Computed values

Ba2IrGaN (P4/mmm), Bi substituting for Ir, 1 in 6 | PBEsol | density of states N(E) averaged over approximately E$_F$ ± 0.4 eV: 0.609 states/eV per atom